Calculated properties

* MoCo3Si5 (P3m1): PET-OMat-S (machine-learned potential) GH 78.00 GPa, VRH Young's modulus 201.2 GPa, c11 258.8 GPa, c12 99.14 GPa, c13 112.8 GPa, c33 267.5 GPa